DFT results

At the scalar-relativistic Hartree-Fock level, an isolated pair of neutral B and As atoms (lowest electronic state found, head-on collision, by centre-of-mass energy) (remark: not checked against measurements) shows a distance of closest approach (at 1 eV) of 1.510 Å, a distance of closest approach (at 3 eV) of 1.425 Å, a distance of closest approach (at 10 eV) of 1.246 Å, a distance of closest approach (at 30 eV) of 1.018 Å, a distance of closest approach (at 100 eV) of 0.742 Å and a distance of closest approach (at 300 eV) of 0.533 Å.
At the scalar-relativistic r²SCAN level, the cesium–platinum neutral-atom pair in isolation (lowest electronic state found, head-on collision, by centre-of-mass energy) (remark: not checked against measurements; lacks spin-orbit coupling, which matters here) shows a distance of closest approach (at 1 eV) of 1.949 Å, a distance of closest approach (at 3 eV) of 1.875 Å, a distance of closest approach (at 10 eV) of 1.722 Å, a distance of closest approach (at 30 eV) of 1.524 Å and a distance of closest approach (at 100 eV) of 1.268 Å.